With BEEF-vdW, we obtain for a thin (11$\bar{2}$0)-oriented layer of RuCu (about 8 Å thick, with cobalt in place of the outermost ruthenium) a calculated bandgap energy of 0.00 eV.
Calculations on MoSn2O6 (space group P42/mnm) with HISS yield a calculated bandgap energy of 2.66 eV.
Calculations on the (110) surface of CaRhN (space group P4/mmm) (5.0 Å film) with HSE06 yield a calculated bandgap energy of 0.00 eV.
With HSE06, we obtain for the (100) surface of Y2ZrCo2 (space group Immm) (7.5 Å film) a calculated bandgap energy of 0.00 eV.
With HSE06, we obtain for PdCu$_5$ (100) (space group No. 65) (thickness t = 5.5 Å) a calculated bandgap energy of 0.00 eV.
With HSE06, we obtain for YScAg$_4$ (101) (space group No. 123) (thickness t = 10.0 Å) a calculated bandgap energy of 0.00 eV.
Calculations on Tl$_2$CdTiO$_4$ (space group No. 82) with mBJ yield a calculated bandgap energy of 3.10 eV.
Calculations on the (001) surface of TiTaSn (space group I4/mmm) (14.6 Å film) with HSE06 yield a calculated bandgap energy of 0.00 eV.